At the PBEsol level, Zr3Rh2PdAl3(10-10) surface (space group P-62m) (12.3 Å thin film) shows a surface energy of 2.24 J/m^2.
According to LDA, Ir4Sb3AsS4 (space group R3) has a conduction-band effective mass of 0.42 m0.
At the r2SCAN level, a V_Co⁰ center in LaCo2B2 (space group I4/mmm) (supercell of 25 atoms) shows a density of electronic states g(E) within roughly 0.4 eV on either side of the Fermi level of 0.490 states/eV per atom.
At the r2SCAN-L level, SrBiCuS2Te (space group Cmcm) (remark: doubtful: it includes the strain energy of another functional's geometry) shows a ΔH_f of -0.89 eV/atom.